Simulation summary

compound  case  theory  remark  change in n-type Schottky barrier height, ΔSBH_n (positive with rising EWF) [eV]
Al on W's site in a stack of monoclinic HfO2(010) between W(110) electrodes  at interface 1 in the electrode's terminating plane, bound to 2 O + 8 W, defect density 9.4×10¹³ per cm²  r²SCAN  one site in one model; includes another atom's leaving its site; another form of the defect shifts it differently; includes a wider rearrangement of the stack; only its sign was checked against measurements  0.10
substitutional Al on the Ti site in the TiN(001)/m-HfO$_2$(010)/TiN(001) MIM stack, O-rich by 3.7 per nm²  at interface 1 in the electrode's terminating plane, bound to 5 N + 1 O, defect density 9.4×10¹³ per cm²  LAK  one site in one model; only its sign was checked against measurements  0.00
O substituting for N in a stack of amorphous Ta$_2$O$_5$ sandwiched between TiN(001) electrodes  electrode side of interface 1, 4.2 Å from the interface, 6 Ti neighbours, 8.6×10¹³ /cm²  GGA-PBEsol  one site in one model; the oxide holds a little charge at the Fermi level; only its sign was checked against measurements  0.01
interstitial hydrogen in a monoclinic HfO$_2$(010) stack between Pt(111) electrodes  d = 1.7 Å from the electrode's outermost plane, interface 1, 9.4×10¹³ cm^-2  LAK  one site in one model; run without spin; only its sign was checked against measurements  -0.04